First-principles data

We ran r2SCAN+rVV10 on K₅AgO₂S (P4/mmm) and found that its computed VBM–CBM gap is 1.81 eV.
We ran r2SCAN on RbAuO₂ (Cmcm) and found that its elastic stiffness C11 is 20.0 GPa, its elastic stiffness C12 is 23.5 GPa, its elastic stiffness C13 is 15.6 GPa, its elastic stiffness C22 is 70.2 GPa, its elastic stiffness C23 is 31.8 GPa and its elastic stiffness C33 is 176 GPa.
We ran r2SCAN+rVV10 on Ca₁₁Bi₁₀ (I4/mmm) and found that its D(EF) is 0.26 per eV per atom.
We ran r2SCAN on SrMnS₂ (P2₁/c) and found that its electron density-of-states effective mass is 1.0 m_e, its effective density of states in the conduction band at room temperature is 2.6e+19 per cm³, its splitting between the lowest CB and the next like-spin CB is 0.16 eV, its effective mass of holes is 2.1 m_e, its density of states effective mass of holes is 3.5 m_e and its effective density of states in the valence band at room temperature is 1.6e+20 per cm³.
When NiCu₄Au (C2/m) is calculated with r2SCAN, the Ni 3d electron count per atom (filled states) is 9.0, the occupied Ni 3d band center relative to the Fermi level is -1.23 eV, the Cu 3d electron count per atom (filled states) is 9.8, the occupied Cu 3d band center relative to the Fermi level is -2.76 eV, the Au 5d electron count per atom (filled states) is 9.7 and the occupied Au 5d band center relative to the Fermi level is -5.17 eV.
When Ag₂Ga₅ (C2/m) is calculated with r2SCAN, the Ag 4d partial density of states at the Fermi level per eV per Ag atom is 0.069, the Ga 4s partial density of states at the Fermi level per eV per Ga atom is 0.12 and the Ga 4p partial density of states at the Fermi level per eV per Ga atom is 0.27.
When Nb₂Cr₄Ge₃C₃ (C2/c) is calculated with r2SCAN, the dNN(Cr–C) is 2.03 Å, the dNN(Nb–C) is 2.16 Å and the dNN(Cr–Ge) is 2.60 Å.
We ran r2SCAN on Ta3AlB4 (Pmmm) and found that its computed band-gap energy (incl. SOC) is 0.00 eV.
We ran r2SCAN on La2PdGa3 (Fmmm) and found that its mean atoms-in-molecules (AIM) basin volume for La is 23.2 Å³, its mean atoms-in-molecules (AIM) basin volume for Pd is 25.3 Å³ and its mean atoms-in-molecules (AIM) basin volume for Ga is 23.1 Å³.
When LaZrBi₃ (Pbcm) is calculated with r2SCAN+rVV10, the dNN(Zr–Bi) is 2.95 Å, the smallest bismuth–bismuth separation d_min is 3.27 Å and the dNN(La–Bi) is 3.40 Å.
When Hg(PF₆)Cl (C2) is calculated with r2SCAN+rVV10, the formation energy from the elements is -2.31 eV/atom.
We ran r2SCAN on KBa₂P₅O₁₅ (Pc) and found that its pressure derivative of the band gap is 71.1 meV/GPa, its computed volumetric deformation potential of the energy gap is -2.97 eV, its computed change in the smallest direct energy gap per unit volumetric strain is -3.25 eV and its bulk modulus −V(∂P/∂V) is 41.8 GPa.
We ran r2SCAN on Ni₅Ir (C2/m) and found that its formation energy from the elements is 0.01 eV/atom.
When CaYCuSe₃ (P2₁/m) is calculated with r2SCAN, the Vzz at the Ca nucleus is -1.09 ×10²¹ V/m², the (Vxx − Vyy)/Vzz at the Ca site is 0.99, the Ca quadrupolar coupling constant CQ (absolute value) is 1.08 MHz, the Ca NQR frequency ν_NQR (highest line) is 0.206 MHz, the Vzz at the Y nucleus is -0.81 ×10²¹ V/m² and the (Vxx − Vyy)/Vzz at the Y site is 0.16.
When Rb₂Mn₂USe₆ (C2/m) is calculated with r2SCAN+rVV10, the computed band-gap energy (incl. SOC) is 0.00 eV.
When CaYPt (Pnma) is calculated with r2SCAN, the free-carrier plasma energy without interband screening is 2.06 eV, the unscreened plasma energy (minimum over polarisation directions) is 1.87 eV, the lowest plasmon excitation energy is 2.87 eV, the width of the transparency window above the plasmon is 0.00 eV, the localised surface plasmon Q factor (−ε1/ε2) for 633 nm light is 0.44 and the solar absorptance of an opaque sample is 47 %.
When BaIn₂Si₂ (Cmcm) is calculated with r2SCAN, the mean atoms-in-molecules (AIM) basin volume for Ba is 29.3 Å³, the mean atoms-in-molecules (AIM) basin volume for In is 28.1 Å³ and the mean atoms-in-molecules (AIM) basin volume for Si is 25.6 Å³.
When FeCoP (Pnma) is calculated with r2SCAN, the bulk modulus K is 192 GPa.
We ran r2SCAN on MoNiRh₂ (Pmmn) and found that its computed VBM–CBM gap is 0.00 eV.
When Y₈Si₃AsTe₄ (R3̄m) is calculated with r2SCAN+rVV10, the computed band-gap energy (incl. SOC) is 0.00 eV.
When La₂Pt₂Au (P4/mbm) is calculated with r2SCAN, the ⟨q_Bader⟩(La) is 1.61 e, the ⟨q_Bader⟩(Pt) is -1.22 e and the ⟨q_Bader⟩(Au) is -0.76 e.
When Ba₇Ag(BO₃)₆ (P1̄) is calculated with r2SCAN, the bulk modulus K is 61 GPa.
We ran r2SCAN on Sr₂Bi₄Ti₅O₁₈ (P1) and found that its CBM effective mass is 1.20 m_e.
We ran r2SCAN on SrYPd₂ (P4/mmm) and found that its ⟨q_Bader⟩(Sr) is 1.28 e, its ⟨q_Bader⟩(Y) is 1.67 e and its ⟨q_Bader⟩(Pd) is -1.48 e.